GaPOSe2S (P1) / MACE-MPA-0 (machine-learned potential) / bulk modulus B_0 22 GPa
GaYCaSi (Amm2) / HSE (remark: doubtful) / average Fermi velocity 3.195 10⁵ m/s
ordered Mg2Si0.5Ge0.5O4 (P3m1) / HSE / calculated energy gap 5.92 eV
ZrNbGe2As2 (P4mm), at the lattice parameters of HfZrGe2As2 / GGA-PBEsol (remark: without LO-TO splitting) / highest optical phonon frequency at Γ 245 1/cm